At the DFT (r2SCAN) level, Rh3Pt3Au2Zn4 intermetallic in I4/mmm (-0.8% uniaxial strain parallel to [001]) shows a lowest optical phonon at the zone centre (negative if imaginary) of 70.14 cm⁻¹. At the DFT (r2SCAN) level, Cd3Se2Te2Zn in P3m1 shows a lowest optical phonon at the zone centre (negative if imaginary) of 27.14 cm⁻¹, a mean lattice thermal conductivity at 300 K of 5.056 W/(m K), a lattice thermal conductivity across the c axis at 300 K of 5.274 W/(m K), a lattice thermal conductivity along the c axis at 300 K of 4.621 W/(m K) and a mean lattice thermal conductivity at 300 K with a single isotope of each element of 5.153 W/(m K). At the r2SCAN+rVV10 level, ordered P2Se0.25S0.75 in Cm shows a hole mass (harmonic mean over directions) of 0.291 m_e and an energy of mixing from P2Se and P2S in the P21/m structure of 0.061 meV/atom. According to DFT (PBEsol), Mg4SSe2Te in R3m has a bulk modulus of 46 GPa.